Within DFT (PBEsol), LiTa<sub>2</sub>N<sub>3</sub> (lithium tantalum nitride) [P3<sub>1</sub>12] is found to have a mass per unit volume of 11.63 g/cm3, an energy relative to competing phases of 18 meV atom⁻¹ and a DOS at the Fermi level of 0.19 per eV per atom.